orthorhombic La$_{2}$Rh$_{3}$Ir$_{2}$B$_{4}$ in Fmmm; DFT (r2SCAN); bare conduction-electron plasma energy E$_{p}$ 2.73 eV; minimum unscreened ħω_p over polarizations 2.03 eV; lowest plasmon frequency 13.22 eV; solar absorptance at zero transmittance 48 %; visible light transmittance of a 10 nm film 27 %; hyperbolic spectral bandwidth Δ(ħω) 0.00 eV
tetragonal TaV$_{4}$Ru$_{5}$ in P4/mmm; DFT (r2SCAN); bare conduction-electron plasma energy E$_{p}$ 4.28 eV; minimum unscreened ħω_p over polarizations 2.54 eV; lowest plasmon frequency 10.60 eV; solar absorptance at zero transmittance 37 %; visible light transmittance of a 10 nm film 10 %; hyperbolic spectral bandwidth Δ(ħω) 0.00 eV
tetragonal SrRh$_{4}$Si$_{4}$ in P4$_{2}$/nmc; DFT (r2SCAN); bare conduction-electron plasma energy E$_{p}$ 3.54 eV; minimum unscreened ħω_p over polarizations 3.30 eV; lowest plasmon frequency 17.72 eV; solar absorptance at zero transmittance 44 %; visible light transmittance of a 10 nm film 30 %; hyperbolic spectral bandwidth Δ(ħω) 0.00 eV
orthorhombic ZrPdCu$_{2}$ in Cmcm; DFT (r2SCAN); bare conduction-electron plasma energy E$_{p}$ 3.56 eV; minimum unscreened ħω_p over polarizations 2.39 eV; lowest plasmon frequency 13.76 eV; solar absorptance at zero transmittance 45 %; visible light transmittance of a 10 nm film 18 %; hyperbolic spectral bandwidth Δ(ħω) 0.00 eV
orthorhombic Mg$_{2}$Pd$_{5}$Zn in Pbam; DFT (r2SCAN); bare conduction-electron plasma energy E$_{p}$ 4.42 eV; minimum unscreened ħω_p over polarizations 3.85 eV; negative of the ratio of the real to the imaginary part of the permittivity at 633 nm 0.52; solar absorptance at zero transmittance 35 %; visible light transmittance of a 10 nm film 27 %; hyperbolic spectral bandwidth Δ(ħω) 0.00 eV
monoclinic AgGaAl$_{4}$ in P2/c; DFT (r2SCAN); bare conduction-electron plasma energy E$_{p}$ 8.15 eV; minimum unscreened ħω_p over polarizations 7.26 eV; lowest plasmon frequency 14.81 eV; negative of the ratio of the real to the imaginary part of the permittivity at 633 nm 1.5; solar absorptance at zero transmittance 14 %; visible light transmittance of a 10 nm film 8 %
tetragonal Ca$_{2}$MgGa$_{7}$ in P$\bar{4}$m2; DFT (r2SCAN); bare conduction-electron plasma energy E$_{p}$ 4.59 eV; minimum unscreened ħω_p over polarizations 2.31 eV; lowest plasmon frequency 13.27 eV; solar absorptance at zero transmittance 40 %; visible light transmittance of a 10 nm film 13 %; hyperbolic spectral bandwidth Δ(ħω) 0.00 eV
Zr3RhPt2Zn2Al in Amm2; DFT (r2SCAN); bare conduction-electron plasma energy E$_{p}$ 3.58 eV; minimum unscreened ħω_p over polarizations 2.84 eV; lowest plasmon frequency 15.26 eV; solar absorptance at zero transmittance 44 %; visible light transmittance of a 10 nm film 19 %; hyperbolic spectral bandwidth Δ(ħω) 0.00 eV
tetragonal SrAu$_{12}$ in I4/mmm; DFT (r2SCAN); bare conduction-electron plasma energy E$_{p}$ 5.24 eV; minimum unscreened ħω_p over polarizations 4.70 eV; negative of the ratio of the real to the imaginary part of the permittivity at 633 nm 1.1; solar absorptance at zero transmittance 30 %; visible light transmittance of a 10 nm film 42 %; hyperbolic spectral bandwidth Δ(ħω) 0.00 eV
tetragonal LaYCuAg in P4mm; DFT (r2SCAN); bare conduction-electron plasma energy E$_{p}$ 4.55 eV; minimum unscreened ħω_p over polarizations 3.85 eV; lowest plasmon frequency 11.52 eV; negative of the ratio of the real to the imaginary part of the permittivity at 633 nm 0.36; solar absorptance at zero transmittance 40 %; visible light transmittance of a 10 nm film 40 %
orthorhombic Pd$_{6}$AuGa$_{2}$ in Fmmm; DFT (r2SCAN); bare conduction-electron plasma energy E$_{p}$ 5.97 eV; minimum unscreened ħω_p over polarizations 5.69 eV; negative of the ratio of the real to the imaginary part of the permittivity at 633 nm 0.52; solar absorptance at zero transmittance 34 %; visible light transmittance of a 10 nm film 31 %; hyperbolic spectral bandwidth Δ(ħω) 0.00 eV
tetragonal Hf$_{2}$Zr in I4/mmm; DFT (r2SCAN); bare conduction-electron plasma energy E$_{p}$ 5.57 eV; minimum unscreened ħω_p over polarizations 5.00 eV; lowest plasmon frequency 16.66 eV; negative of the ratio of the real to the imaginary part of the permittivity at 633 nm 0.40; solar absorptance at zero transmittance 38 %; visible light transmittance of a 10 nm film 30 %
tetragonal Y$_{2}$Ni$_{3}$GaSn$_{4}$ in P$\bar{4}$m2; DFT (r2SCAN); bare conduction-electron plasma energy E$_{p}$ 4.00 eV; minimum unscreened ħω_p over polarizations 2.80 eV; lowest plasmon frequency 14.49 eV; solar absorptance at zero transmittance 47 %; visible light transmittance of a 10 nm film 26 %; hyperbolic spectral bandwidth Δ(ħω) 0.00 eV
tetragonal NbCr$_{2}$Ni$_{9}$ in P4/mmm; DFT (r2SCAN); bare conduction-electron plasma energy E$_{p}$ 3.03 eV; minimum unscreened ħω_p over polarizations 1.98 eV; lowest plasmon frequency 12.96 eV; solar absorptance at zero transmittance 36 %; visible light transmittance of a 10 nm film 11 %; hyperbolic spectral bandwidth Δ(ħω) 0.00 eV
orthorhombic RhPt$_{2}$B in Pmmn; DFT (r2SCAN); bare conduction-electron plasma energy E$_{p}$ 5.11 eV; minimum unscreened ħω_p over polarizations 3.90 eV; negative of the ratio of the real to the imaginary part of the permittivity at 633 nm 0.64; solar absorptance at zero transmittance 32 %; visible light transmittance of a 10 nm film 27 %; hyperbolic spectral bandwidth Δ(ħω) 0.00 eV
orthorhombic Ag$_{5}$Sb in Cmmm; DFT (r2SCAN); bare conduction-electron plasma energy E$_{p}$ 6.35 eV; minimum unscreened ħω_p over polarizations 5.95 eV; negative of the ratio of the real to the imaginary part of the permittivity at 633 nm 0.57; solar absorptance at zero transmittance 30 %; visible light transmittance of a 10 nm film 28 %; hyperbolic spectral bandwidth Δ(ħω) 0.00 eV
tetragonal indium(I) fluoride (InF) in P4/nmm; r2SCAN+rVV10; bare conduction-electron plasma energy E$_{p}$ 2.33 eV; minimum unscreened ħω_p over polarizations 1.89 eV; lowest plasmon frequency 0.73 eV; interband transition threshold 1.57 eV; spectral width of the transmission window above the plasmon 0.84 eV; solar absorptance at zero transmittance 66 %
tetragonal MnRuSi$_{2}$ in P4/mmm; DFT (r2SCAN); bare conduction-electron plasma energy E$_{p}$ 6.13 eV; minimum unscreened ħω_p over polarizations 5.61 eV; lowest plasmon frequency 1.61 eV; spectral width of the transmission window above the plasmon 0.00 eV; solar absorptance at zero transmittance 45 %; visible light transmittance of a 10 nm film 33 %
tetragonal WPt$_{2}$ in I4/mmm; DFT (r2SCAN); bare conduction-electron plasma energy E$_{p}$ 6.89 eV; minimum unscreened ħω_p over polarizations 4.82 eV; lowest plasmon frequency 13.75 eV; negative of the ratio of the real to the imaginary part of the permittivity at 633 nm 0.51; solar absorptance at zero transmittance 30 %; visible light transmittance of a 10 nm film 19 %
orthorhombic Mg$_{5}$Pd$_{2}$Ag in Pbam; DFT (r2SCAN); bare conduction-electron plasma energy E$_{p}$ 6.23 eV; minimum unscreened ħω_p over polarizations 5.93 eV; lowest plasmon frequency 8.72 eV; negative of the ratio of the real to the imaginary part of the permittivity at 633 nm 1.1; solar absorptance at zero transmittance 21 %; visible light transmittance of a 10 nm film 34 %
monoclinic La$_{4}$IrTeSe$_{2}$ in P2/m; r2SCAN+rVV10; bare conduction-electron plasma energy E$_{p}$ 2.34 eV; minimum unscreened ħω_p over polarizations 1.73 eV; lowest plasmon frequency 11.28 eV; solar absorptance at zero transmittance 66 %; visible light transmittance of a 10 nm film 59 %; hyperbolic spectral bandwidth Δ(ħω) 0.00 eV
TaGeAs in P4/nmm; DFT (r2SCAN); bare conduction-electron plasma energy E$_{p}$ 2.72 eV; minimum unscreened ħω_p over polarizations 2.15 eV; lowest plasmon frequency 19.94 eV; solar absorptance at zero transmittance 52 %; visible light transmittance of a 10 nm film 22 %; hyperbolic spectral bandwidth Δ(ħω) 0.00 eV
ScTi2Pt9 in P4/mmm; DFT (r2SCAN); bare conduction-electron plasma energy E$_{p}$ 3.11 eV; minimum unscreened ħω_p over polarizations 2.97 eV; lowest plasmon frequency 11.50 eV; solar absorptance at zero transmittance 40 %; visible light transmittance of a 10 nm film 9 %; hyperbolic spectral bandwidth Δ(ħω) 0.00 eV
hexagonal TiPt$_{3}$ in P6$_{3}$/mmc; DFT (r2SCAN); bare conduction-electron plasma energy E$_{p}$ 1.86 eV; solar absorptance at zero transmittance 39 %; visible light transmittance of a 10 nm film 10 %; hyperbolic spectral bandwidth Δ(ħω) 0.00 eV; absorptive part ε$_{2}$ of the interband dielectric function averaged from 800 to 2500 nm 38
rhombohedral Cu$_{3}$Ag in R$\bar{3}$m; DFT (r2SCAN); bare conduction-electron plasma energy E$_{p}$ 8.86 eV; minimum unscreened ħω_p over polarizations 8.73 eV; negative of the ratio of the real to the imaginary part of the permittivity at 633 nm 1.7; solar absorptance at zero transmittance 19 %; visible light transmittance of a 10 nm film 44 %; hyperbolic spectral bandwidth Δ(ħω) 0.00 eV
tetragonal CaAg$_{4}$Ga$_{2}$ in P4$_{2}$/mnm; DFT (r2SCAN); bare conduction-electron plasma energy E$_{p}$ 5.26 eV; minimum unscreened ħω_p over polarizations 5.08 eV; lowest plasmon frequency 8.05 eV; negative of the ratio of the real to the imaginary part of the permittivity at 633 nm 1.1; solar absorptance at zero transmittance 28 %; visible light transmittance of a 10 nm film 32 %
ZnGa3Sn in P21/m; DFT (r2SCAN); bare conduction-electron plasma energy E$_{p}$ 6.41 eV; minimum unscreened ħω_p over polarizations 5.16 eV; lowest plasmon frequency 13.47 eV; negative of the ratio of the real to the imaginary part of the permittivity at 633 nm 1.2; solar absorptance at zero transmittance 18 %; visible light transmittance of a 10 nm film 11 %
tetragonal TaRu$_{5}$Ga$_{4}$ in P4/mmm; DFT (r2SCAN); bare conduction-electron plasma energy E$_{p}$ 5.14 eV; minimum unscreened ħω_p over polarizations 2.95 eV; lowest plasmon frequency 21.70 eV; solar absorptance at zero transmittance 46 %; visible light transmittance of a 10 nm film 24 %; hyperbolic spectral bandwidth Δ(ħω) 0.00 eV
tetragonal MnNiZn$_{2}$ in I4/mmm; DFT (r2SCAN); bare conduction-electron plasma energy E$_{p}$ 6.29 eV; minimum unscreened ħω_p over polarizations 5.82 eV; lowest plasmon frequency 14.31 eV; negative of the ratio of the real to the imaginary part of the permittivity at 633 nm 0.02; solar absorptance at zero transmittance 39 %; visible light transmittance of a 10 nm film 26 %
B2 ZrIr; DFT (r2SCAN); bare conduction-electron plasma energy E$_{p}$ 7.39 eV; lowest plasmon frequency 10.68 eV; negative of the ratio of the real to the imaginary part of the permittivity at 633 nm 0.70; solar absorptance at zero transmittance 36 %; visible light transmittance of a 10 nm film 52 %; absorptive part ε$_{2}$ of the interband dielectric function averaged from 800 to 2500 nm 22
V4Mo3Cr in P4/mmm; DFT (r2SCAN); bare conduction-electron plasma energy E$_{p}$ 6.42 eV; minimum unscreened ħω_p over polarizations 5.26 eV; lowest plasmon frequency 11.20 eV; solar absorptance at zero transmittance 35 %; visible light transmittance of a 10 nm film 14 %; hyperbolic spectral bandwidth Δ(ħω) 0.00 eV
monoclinic LaPt$_{2}$Sn$_{2}$ in P2$_{1}$/m; DFT (r2SCAN); bare conduction-electron plasma energy E$_{p}$ 4.20 eV; minimum unscreened ħω_p over polarizations 2.88 eV; lowest plasmon frequency 12.40 eV; negative of the ratio of the real to the imaginary part of the permittivity at 633 nm 0.21; solar absorptance at zero transmittance 42 %; visible light transmittance of a 10 nm film 34 %